DFT results

RPA+rSE@PBEsol//r²SCAN+rVV10 run on aniline adsorbed on Si(100)-(2×1), with one OH and one H on each dimer, and every OH on the same side of the row, coverage 0.85 per nm², intact (remark: not checked against measurements) finished: electronic adsorption energy ΔE_ads, exothermic negative = -0.78 eV
RPBE-D3//r²SCAN+rVV10 run on NH on α-quartz SiO₂(0001) with 9.7 geminal silanols per nm², 0.70 intact molecules per nm² (remark: the same calculation in r2SCAN+rVV10 missed its lab check; at best metastable, as a reacted form is lower in r2SCAN+rVV10) finished: electronic adsorption energy ΔE_ads, exothermic negative = -0.37 eV
ωB97M-V//r²SCAN+rVV10 run on SiMe3(NMe2) adsorbed on fluorinated monoclinic HfO2(-111), with 18.3 F per nm², 0.76 intact molecules per nm² (remark: not checked against measurements; the surface is metastable, as it has a lower form; a bond of the surface opens) finished: electronic adsorption energy ΔE_ads, exothermic negative = -1.17 eV
ωB97M-V//r²SCAN+rVV10 run on trisilylamine adsorbed on hydroxylated α-Al2O3(0001), with 15.3 bridging OH per nm², 0.73 intact molecules per nm² (remark: not checked against measurements) finished: electronic adsorption energy ΔE_ads, exothermic negative = -0.66 eV